DFT results

clean W(110) surface, reaction Hf(OiPr)4 → Hf(OiPr)3* + OiPr* (Hf(OiPr)4 = tetraisopropoxohafnium) at a full inhibitor layer of bis(dimethylamino)dimethylsilane (bound by SiMe2(NMe2)2 → SiC4H12N* + C2H6N*; 1.3 per nm²), 1.48 nm² periodic slab model | optB88-vdW//r²SCAN+rVV10 (remark: not checked against measurements; from a constrained structure, not a true saddle; the inhibitors move aside, over an unknown barrier) | ΔE‡ relative to the separated reactants: 1.42 eV | reaction barrier from the adsorbed state: 2.63 eV | inhibitor-induced shift in transition-state energy (inhibited minus uninhibited surface, each at its best site): 4.47 eV
protolytic elimination of HCl from MoCl5 + HCOOH to form Mo(HCOO)Cl4 in the gas phase | collision-limit rate theory on ωB97M-V//ωB97X-D3(BJ) (ωB97X-V for some structures) (remark: this method missed its lab check on rates; no saddle was found, and the real rate may be far lower) | log10 of the upper-bound bimolecular rate constant in cm³/(molecule·s) at 100 °C (high-pressure limit): -9.5 | log10 of the upper-bound bimolecular rate constant in cm³/(molecule·s) at 200 °C (high-pressure limit): -9.6 | log10 of the upper-bound bimolecular rate constant in cm³/(molecule·s) at 300 °C (high-pressure limit): -9.7 | log10 of the upper-bound bimolecular rate constant in cm³/(molecule·s) at 400 °C (high-pressure limit): -9.7
bare MgO(100), F atom (bonded to W, and to Mg of the surface; one of 4 alike) of intact adsorbed WF6, coverage 0.71 per nm² | HSE06 ΔSCF on r²SCAN+rVV10 geometries (remark: not checked against measurements; a bond of the surface opens; less sure, as electrons probably drifted into a level that the hole pulls down) | F 1s core-level shift with respect to W-bound F in gaseous WF6: -2.93 eV
reaction of Si(NHSiH3)2(OH)-NHSiH3 (SiN cluster model) with liquid water to break the Si-N bond, +3 explicit H2O, pure H2O, associative, not the lowest path found | r²SCAN-D4/SMD//B3LYP-D4 (remark: this method missed its lab check; ωB97M-V's Si-N barriers are far below those from measured etch rates) | Gibbs free energy barrier at 25 °C (largest rise from the reactants or any preceding minimum): 93.0 kJ/mol
monoclinic ZrO2(001) on amorphous SiO2, mean line of the regular Zr atoms inside the monoclinic ZrO2 in a stack | r²SCAN ΔSCF on HSE06 geometries (remark: one small model of the interface) | difference of the Zr 3d binding energy from that of gaseous ZrF4 (the solid's counted from the valence band maximum of monoclinic ZrO2, and the gas's from the vacuum level): -11.21 eV
rhodium cluster containing 6 atoms, supported on platinum(111), before reaction with the surface | RPBE (remark: the same calculation in r2SCAN+rVV10 missed its lab check; the program warned about an electronic state; its magnetic state differs between methods) | energy of the heaped or upright form less the flat-lying form: 0.75 eV
cubic Mo (No. 229), uniaxial strain ⊥ (110), zero transverse strain | r²SCAN (remark: past the first instability in r2SCAN) | dilatation at 21% applied strain in tension: 21.0 % | dilatation at 24% applied strain in tension: 24.0 % | dilatation at 27% applied strain in tension: 27.0 % | dilatation at 30% applied strain in tension: 30.0 % | dilatation at 33% applied strain in tension: 33.0 % | dilatation at 36% applied strain in tension: 36.0 %
dissociative electron attachment to gas-phase Ga(O2CH) giving O2CH⁻ and Ga | ωB97M-V//ωB97X-D3(BJ) (remark: not checked against measurements) | thermodynamic energy threshold E_thr at 0 K: 1.32 eV
low-density amorphous structure of InGaZnO4 at 5.24 grams per cubic centimetre, Zn atom (bonded to 5 O; 3.34 Å from the defect) at interstitial H (charge -1; as H on metal; nearest metals Zn at 1.8 Å, In at 1.9 Å, Zn at 2.7 Å, Ga at 2.7 Å and In at 2.8 Å) | r²SCAN (remark: such values missed their lab check; a learned potential made the glass; usually not the lowest form at this charge; includes a lasting rearrangement of the glass) | ⁶⁷Zn quadrupole coupling constant (C_Q): 17.9 MHz | quadrupolar asymmetry parameter ηQ: 0.15
SiH3OH* dissociation into SiH3* and OH* on Ru(10-15) | harmonic transition-state theory on r²SCAN+rVV10//rev-vdW-DF2 (remark: the same calculation in rev-vdW-DF2 missed its lab check on barriers; it probably has a faster way to split; only an estimate, as no saddle converged; a reactant or product has no intact minimum) | log10 of the site-normalized backward rate constant in s⁻¹ at unit coverages, 300 °C: 2.1
NbRh (P2/m) | RPBE (remark: not checked against measurements; the lattice has imaginary phonons at 295 K in one or more functionals) | ρxx λ along a in the constant-mean-free-path approximation: 6.79 ×10⁻¹⁶ Ω m² | product of resistivity and mean free path along the b axis, (ρλ)_yy, constant-λ model: 6.69 ×10⁻¹⁶ Ω m² | product of resistivity and mean free path (ρλ)_zz at constant λ: 12.0 ×10⁻¹⁶ Ω m² | off-diagonal xz component of the product of resistivity and mean free path, constant-λ model: -0.135 ×10⁻¹⁶ Ω m² | ρλ averaged over directions at constant λ: 7.89 ×10⁻¹⁶ Ω m²
amorphous-phase Ga2O3, O atom (bonded to 3 Ga; 2.56 Å from the defect) at an O vacancy holding two H (charge 0; as two H on metals; the missing O was bonded to 3 Ga; nearest metals Ga at 1.7 Å, Ga at 1.9 Å, Ga at 2.1 Å, Ga at 2.9 Å and Ga at 3.2 Å) | r²SCAN (remark: such values missed their lab check; a learned potential made the glass) | ¹⁷O quadrupole coupling C_Q (eQV_zz/h): 6.76 MHz | quadrupolar asymmetry parameter ηQ: 0.34
AsH3 on Ge(100)-(2×1) with each dimer atom capped by a single H, molecular adsorbate, areal density 0.78 nm⁻² | r²SCAN+rVV10 (remark: not checked against measurements) | adsorption energy E_ads (negative = exothermic): -0.21 eV
amorphous form of AlOF, reaction Al(CH3)2* + F* + CH4(g) → Al(CH3)3* + HF(g) at a top Al atom (originally bonded to 4 F and 2 O), rebuilt surface geometry, in-plane cell area 1.39 nm² | r²SCAN+rVV10 (remark: not checked against measurements; a state may be metastable; one site of one small amorphous model) | reaction energy of the ligand uptake step: 4.05 eV
hydroxylated α-cristobalite SiO2(101) (single silanols, 4.9 OH/nm²), O atom (in a molecule with no bond to the surface; bonded to C; accepting 2 H bonds from O) of intact adsorbed acetylacetone (enol), coverage = 0.61/nm2 | HSE06 ΔSCF on r²SCAN+rVV10 geometries (remark: not checked against measurements) | O 1s CLS w.r.t. the C-bound O site of gas-phase H(acac): 0.61 eV
gas-phase dissociation Mo(O)EtCl⁺ → MoEtCl + O⁺ | ωB97M-V//ωB97X-D3(BJ) (remark: not checked against measurements) | dissociation energy at 0 K: 12.43 eV
the Σ13 (111) twist grain boundary in fcc Ir | RPBE (remark: not checked against measurements) | ideal work of separation: 3.38 J m-2
Si dangling bond back-bonded to one Ge, one O and one Si near the interface of HfO2/SiO2 on Si0.5Ge0.5(001) pseudomorphically strained to Si, 0.7 Å into the Si0.5Ge0.5 from interface 1, the upper (001) face of Si0.5Ge0.5 against SiO2, total charge 0, reaction: Si• + H2O → Si-OH + H | HISS + transition-state theory with a kT/h prefactor (remark: one path at one site in one model; the molecule starts bonded to another atom; the released atom ends up bonded, not free; not checked against measurements) | order of magnitude, log10(k/s⁻¹), of the forward rate with zero-point vibrational energy correction at 125 °C: -15.7 | order of magnitude, log10(k/s⁻¹), of the forward rate with zero-point vibrational energy correction at 400 °C: -3.8
Sc-doped tetragonal (P42/nmc) Hf0.5Zr0.5O2 with Sc on 12.5% of cation sites and compensating vacancies on 3.12% of O sites, fully relaxed Hf14Zr14Sc4O62 supercell, one special quasi-random structure | LDA (remark: not checked against measurements) | computed electronic band gap (counting any defect levels): 3.98 eV
*CH3N(CH)CCH2 → *CH3N(CH)CCH + *H on the Al/Co-terminated CoAl(110) facet | rev-vdW-DF2 (remark: not checked against measurements) | energy change of the surface reaction, each species adsorbed on its own: -0.63 eV
the reaction CHC* → C2* + H* on Si-terminated Mo3Si(110) | harmonic transition-state theory on r²SCAN+rVV10//rev-vdW-DF2 (remark: the same calculation in rev-vdW-DF2 missed its lab check on barriers) | log₁₀ of the forward rate constant kf (s⁻¹) at 200 °C: 4.0 | log₁₀ of the forward rate constant kf (s⁻¹) at 300 °C: 5.6 | log₁₀ of the forward rate constant kf (s⁻¹) at 400 °C: 6.8 | log10 of the site-normalized backward rate constant in s⁻¹ at unit coverages, 300 °C: 8.9
the gas-phase dissociative ionization e⁻ + GaMe2(nPr) → GaMe2 + nPr⁺ (rearranged) + 2 e⁻ | B2GP-PLYP-D3(BJ)//ωB97X-D3(BJ) (remark: not checked against measurements) | thermodynamic energy threshold E_thr at 0 K: 10.22 eV
amorphous WO3 surface bearing 4.1 OH groups per square nanometer, a model of the native oxide on W metal, bis(ethylcyclopentadienyl)ruthenium adsorbed, 1.46 nm² periodic slab model | r²SCAN+rVV10 (remark: not checked against measurements; one patch of a glass that a learned potential made) | adsorption energy of the intact molecule, negative when bound: -1.16 eV
amorphous Si4O5N2, reaction Si-O + H2O → Si-OH + H-O of one molecule with one Si-O bond, at one 1.62 Å bond picked as typical, with the attacked Si bonded to 4 O, and the leaving O to 2 Si at an angle of 128° to the bond | r²SCAN+rVV10 (remark: not checked against measurements; a learned potential made the glass) | pre-reactive complex energy relative to the separated reactants (free molecule and empty glass): -0.51 eV
single gas-phase pair of neutral Tc and Pd atoms, zero of energy at infinitely separated atoms, lowest electronic state obtained | scalar-relativistic PBE0 (remark: not checked against measurements) | E_int at R = 0.3 Å: 11551.5 eV | E_int at R = 0.35 Å: 7944.9 eV | E_int at R = 0.4 Å: 5466.8 eV | E_int at R = 0.45 Å: 3873.4 eV | E_int at R = 0.5 Å: 2839.3 eV | E_int at R = 0.6 Å: 1622.3 eV
reaction Ti(N(CH3)2)2(NH)Cl* → Ti(N(CH3)2)2Cl* + NH* on N/Ti-terminated TiN(100) | harmonic transition-state theory on RPBE//rev-vdW-DF2 | log₁₀ of the forward rate constant kf (s⁻¹) at 200 °C: -13.5 | log₁₀ of the forward rate constant kf (s⁻¹) at 300 °C: -8.7 | log₁₀ of the forward rate constant kf (s⁻¹) at 400 °C: -5.4 | log10 of the site-normalized backward rate constant in s⁻¹ at unit coverages, 300 °C: 4.6
surface reaction NH_ad → H_ad + N_ad on the Ni termination of δ-Ni2Si(100) (unit cell with b < a < c) | harmonic transition-state theory on rev-vdW-DF2 (remark: this method missed its lab check on barriers) | log₁₀ of the forward rate constant kf (s⁻¹) at 200 °C: -0.4 | log₁₀ of the forward rate constant kf (s⁻¹) at 300 °C: 2.0 | log₁₀ of the forward rate constant kf (s⁻¹) at 400 °C: 3.8 | log10 of the site-normalized backward rate constant in s⁻¹ at unit coverages, 300 °C: 5.5
cation-codoped polar orthorhombic Hf0.5Zr0.5O2 containing La (6.25% of cation sites) and Ta (6.25% of cation sites), zero stress, single Hf14Zr14La2Ta2O64 SQS, single domain, axis 1 ∥ long axis, axis 3 ∥ P (fluorite reference) | HSE06 (remark: not checked against measurements) | piezoelectric modulus e33: -1.50 C m⁻² | piezoelectric modulus e31: -2.30 C m⁻² | piezoelectric modulus e32: -1.59 C m⁻² | piezoelectric modulus e15: -0.36 C m⁻² | piezoelectric modulus e24: 0.59 C m⁻²
amorphous In-Ga-Zn oxide (In:Ga:Zn = 1:1:2), O atom (neighbours Zn at 1.92 Å (which has 4 O), Zn at 1.97 Å (6 O), In at 2.12 Å (5 O), Ga at 2.17 Å (6 O); 2.95 Å from the defect) at an O vacancy (charge 0; the missing O was bonded to 1 In, 1 Ga and 2 Zn; nearest metals Zn at 1.8 Å, Ga at 2.1 Å, In at 2.5 Å, Zn at 2.6 Å and Zn at 2.9 Å) | HSE06 on r²SCAN geometries (remark: such values missed their lab check; a learned potential made the glass) | ¹⁷O quadrupole coupling C_Q (eQV_zz/h): 2.95 MHz | quadrupolar asymmetry parameter ηQ: 0.31
amorphous In-Ga oxide (In:Ga = 1:1), In atom (bonded to 6 O; 2.57 Å from the defect) at interstitial H (charge -1; as a hydroxyl; nearest metals Ga at 2.5 Å, In at 2.6 Å, In at 2.8 Å, In at 2.9 Å and In at 3.0 Å) | r²SCAN (remark: not checked against measurements; a learned potential made the glass; metals trap two of the electrons, and in HSE06 such forms are almost never as stable as charge +1; includes a lasting rearrangement of the glass; without the cell's charged background, about 0.2 eV higher per unit of positive charge; with the core hole its sign may differ) | initial-state ΔBE(In 1s) vs. the In mean in the defect-free film: -0.44 eV | initial-state In 1s core-level binding energy shift relative to the same atom in the defect-free structure: -0.12 eV
Si(110), with one H on each top Si atom, after adsorbing 1.6 HCl per nm², 1.25 nm² cell | r²SCAN+rVV10 (remark: a rebuilt layer, which a real surface needn't reach; this method missed its lab check on level shifts) | ΔV_vac relative to the unmodified surface, referenced to the bulk-like potential in the slab interior: 0.33 eV
reaction OH* → H* + O* on Si-terminated tetragonal MoSi2(112) precovered with 14.5 O per nm², periodic surface cell of 1.24 square nanometres | optB88-vdW//rev-vdW-DF2 (remark: the same calculation in rev-vdW-DF2 missed its lab check on clean surfaces' barriers; the surface itself rearranges; the layer has a lower arrangement that the search missed; counts from the reactant's rearranged layer; the top may be too high, as its layer is in a higher form than the reactant's; may include a further rebuilding of the surface) | activation barrier for the back reaction starting from separately adsorbed products: 1.76 eV